DFT results

1. Li2Zn3 (P-3m1): PET-MAD-S 1.6 (machine-learned potential) (remark: without LO-TO splitting) top optical phonon 431 cm-1
2. rhombohedral Cs₂RbMg₃H₉ (R3̄m), -3% [112̄0] uniaxial strain, lateral dimensions fixed: SevenNet-0 (machine-learned potential) (remark: without LO-TO splitting) top optical phonon 1114 cm-1
3. cubic lanthanum ferrite (Pm3̄m): rVV10+U density of states within about 0.2 eV of the Fermi level 0.113 states/eV per atom, spin polarisation near the Fermi level -16.67 %, largest spin moment on one atom 4.070 μB; vs lab value: LaFeO3 (Pnma): ordered moment = 4.6 μB (for Fe)
4. rhombohedral Mg₂Pb₂SnS₅ (R3m), at p = 3 GPa: DFT (LDA) volume 21.0 Å³/atom